Calculated properties

Formula  Symmetry  Case  Method  Remark  Surface energy γ [J/m2]
CoNiAs  F-43m  (110) surface, 7.6 Å film  HSE03  doubtful: it includes the strain energy of another functional's geometry  1.42
orthorhombic Mg3PdPt(110) surface  Cmcm, No. 63  8.8 Å thin film  r2SCAN+SOC  doubtful: it includes the strain energy of another functional's geometry  1.23
orthorhombic Cu2GeTe4Tl2(110) surface  Fmm2, No. 42  12.4 Å thin film  MACE-MPA-0 (machine-learned potential)  -  0.09
tetragonal Mg2Sn5(100) surface  P4/mbm, No. 127  15.6 Å thin film  OFR2  doubtful: it includes the strain energy of another functional's geometry  0.49
tetragonal CuIr2Ta(100) surface  I4/mmm, No. 139  5.9 Å thin film  rev-vdW-DF2  doubtful: it includes the strain energy of another functional's geometry  3.15
monoclinic In3Se4(110) surface  C2/m, No. 12  3.8 Å thin film  SCAN+rVV10  doubtful: it includes the strain energy of another functional's geometry  0.33
monoclinic CsInP2Zn(010) surface  C2/m, No. 12  8.3 Å thin film  HSE06  -  0.46
cubic InScYZn(110) surface  F-43m, No. 216  5.0 Å thin film  LDA  doubtful: it includes the strain energy of another functional's geometry  1.30
tetragonal Hg3SeTe2(100) surface  I-4m2, No. 119  6.8 Å thin film  PBEsol  -  0.20
orthorhombic In2N3Sc(010) surface  Immm, No. 71  7.0 Å thin film  PET-OMat-S (machine-learned potential)  -  0.75
monoclinic AsAuTe(010) surface  Cm, No. 8  10.0 Å thin film  r2SCAN  doubtful: it includes the strain energy of another functional's geometry  0.73
tetragonal ordered Hf0.8Ti0.2C(100) surface  I4/m, No. 87  14.4 Å thin film  r2SCAN  -  2.56